Compound, Symmetry, Case, Theory, Result
orthorhombic La₂InAl₂Sb, "Imm2, orthorhombic", ε_biax = -2% in the (001) plane, DFT (PBEsol), lattice parameter along the a axis 4.371 Å; b lattice parameter 4.406 Å; lattice parameter c 15.90 Å; density 6.164 g/cm^3; ⟨dNN⟩ 2.826 Å; shortest Al–neighbor distance in the first coordination shell 2.544 Å
monoclinic Ge₄SSe₂Te, "Pm, monoclinic", +1.5% axial strain in the [100] direction, r²SCAN+rVV10, lattice parameter along the a axis 4.638 Å; b lattice parameter 3.830 Å; lattice parameter c 11.01 Å; density 5.161 g/cm^3; ⟨dNN⟩ 2.526 Å; shortest Se–neighbor distance in the first coordination shell 2.554 Å
BaZrS2, R-3m, -, DFT (PBE), lattice parameter along the a axis 3.939 Å; lattice parameter c 20.96 Å; density 5.176 g/cm^3; ⟨dNN⟩ 2.774 Å; shortest S–neighbor distance in the first coordination shell 2.667 Å; longest S–X distance (X = first-shell neighbor) 2.667 Å
SnO (tin monoxide), -, 2D sheet, DFT (PBE), lattice parameter along the a axis 3.834 Å; ⟨dNN⟩ 2.249 Å; out-of-plane distance between the outermost atoms 2.354 Å